First-principles data

Compound  Symmetry  Functional  Remark  Energy of mixing from Au3SnSb2 and Au3SnBi2 in the I4/mmm structure [meV/atom]
BiSnAu3Sb  Cmcm, #63  r²SCAN-L  doubtful: the cell and its end members may not have kept one structure  4.305